DFT results

Formula, Space group, Method, Remark, Result
HfGa2-type Al2Ti, -, r²SCAN, -, magnetic moment per atom 0.0 μB/atom
Ga12PdHo4, #229, r²SCAN, 4f moments left out, magnetic moment per atom 0.0 μB/atom
Ca2PF, #59, HSE06, -, computed VBM–CBM gap 1.9 eV
IrSbTe, P213, G0W0@HSE06 with spin-orbit coupling, -, signed inversion gap at the G0W0 level (negative when bands are inverted) 1.76 eV
CuSbSe, #60, r²SCAN, -, bulk modulus B 58 GPa
CoY3O6, #36, HSE06, -, computed VBM–CBM gap 3.3 eV
Co3Mn2Si, #164, r²SCAN, -, crystallographic density Dx 7.87 g/cm^3; energy relative to competing phases 24 meV per atom; cohesive energy 4.58 eV/atom; density of states at the Fermi energy 0.24 per eV per atom
Al2GeS, #122, HSE06, -, computed min. direct gap 2.13 eV; bandgap calculated with spin–orbit coupling (SOC) 1.76 eV